First-principles data

Compound  Space group  Case  Functional  Result
ScIrCoB$_{2}$  I-4m2  -  MACE-MPA-0 (machine-learned potential)  G$_{Hill}$ 109.4 GPa; VRH-averaged elastic modulus E 274.8 GPa; elastic stiffness c11 321.8 GPa; elastic stiffness c12 140.1 GPa; elastic stiffness c13 125.8 GPa; elastic stiffness c33 267.6 GPa
Ti3HfC4  Cmmm  -  GFN1-xTB (tight binding)  G$_{Hill}$ 133.4 GPa; VRH-averaged elastic modulus E 336.2 GPa; Hill-averaged Poisson ratio 0.260; longitudinal sound velocity v$_{l}$ (polycrystalline) 7.438 km/s; polycrystalline transverse sound velocity 4.237 km/s; θ$_{D}$ from the mean sound velocity 643.7 K
HfTa$_{2}$CrC$_{4}$  C2/m  -  MACE-MPA-0 (machine-learned potential)  G$_{Hill}$ 186.3 GPa; VRH-averaged elastic modulus E 460.8 GPa; Hill-averaged Poisson ratio 0.236; longitudinal sound velocity v$_{l}$ (polycrystalline) 6.643 km/s; polycrystalline transverse sound velocity 3.904 km/s; θ$_{D}$ from the mean sound velocity 581.5 K
CaCu$_{2}$AsSb  P3m1  -  PET-OMat-S (machine-learned potential)  G$_{Hill}$ 18.06 GPa; VRH-averaged elastic modulus E 48.86 GPa; elastic stiffness c11 84.35 GPa; elastic stiffness c12 46.30 GPa; elastic stiffness c13 41.85 GPa; elastic stiffness c33 70.96 GPa
Zr$_{2}$PdAuGa$_{4}$  Amm2  -  MACE-MPA-0 (machine-learned potential)  G$_{Hill}$ 50.61 GPa; VRH-averaged elastic modulus E 133.7 GPa; Hill-averaged Poisson ratio 0.321; longitudinal sound velocity v$_{l}$ (polycrystalline) 4.597 km/s; polycrystalline transverse sound velocity 2.361 km/s; θ$_{D}$ from the mean sound velocity 303.3 K
WPd$_{4}$  R-3m  -  PET-OMat-S (machine-learned potential)  G$_{Hill}$ 54.84 GPa; VRH-averaged elastic modulus E 149.8 GPa; elastic stiffness c11 273.6 GPa; elastic stiffness c12 178.8 GPa; elastic stiffness c13 109.2 GPa; elastic stiffness c33 326.6 GPa
TiGeO4  Cmmm  on the lattice of SnGeO4  DFT (PBEsol)  G$_{Hill}$ 102.5 GPa; VRH-averaged elastic modulus E 250.4 GPa; Hill-averaged Poisson ratio 0.221; longitudinal sound velocity v$_{l}$ (polycrystalline) 7.779 km/s; polycrystalline transverse sound velocity 4.656 km/s
Co2PtCu8  C2/m  -  EAM (force field)  G$_{Hill}$ 57.76 GPa; VRH-averaged elastic modulus E 152.8 GPa; Hill-averaged Poisson ratio 0.323; longitudinal sound velocity v$_{l}$ (polycrystalline) 4.546 km/s; polycrystalline transverse sound velocity 2.326 km/s; θ$_{D}$ from the mean sound velocity 342.6 K
Li2S  Pnma  -  DFT (r2SCAN)  G$_{Hill}$ 24.31 GPa; VRH-averaged elastic modulus E 61.13 GPa; E − E(Fm-3m) 58.98 meV/atom; Hill-averaged Poisson ratio 0.257; longitudinal sound velocity v$_{l}$ (polycrystalline) 6.521 km/s
AgIn$_{3}$As$_{2}$S$_{2}$  P-4m2  -  BEEF-vdW  G$_{Hill}$ 18.06 GPa; VRH-averaged elastic modulus E 47.85 GPa; elastic stiffness c11 79.01 GPa; elastic stiffness c12 23.66 GPa; elastic stiffness c13 36.98 GPa; elastic stiffness c33 57.15 GPa
BaSr3Ti4O12  Amm2  -  rigid-ion Morse (force field)  G$_{Hill}$ 93.28 GPa; VRH-averaged elastic modulus E 235.9 GPa; Hill-averaged Poisson ratio 0.265; longitudinal sound velocity v$_{l}$ (polycrystalline) 7.412 km/s; polycrystalline transverse sound velocity 4.193 km/s; θ$_{D}$ from the mean sound velocity 602.0 K
MoRh$_{3}$Al$_{2}$  P4/mmm  -  MACE-MPA-0 (machine-learned potential)  G$_{Hill}$ 120.1 GPa; VRH-averaged elastic modulus E 306.6 GPa; elastic stiffness c11 407.4 GPa; elastic stiffness c12 128.1 GPa; elastic stiffness c13 167.0 GPa; elastic stiffness c33 324.6 GPa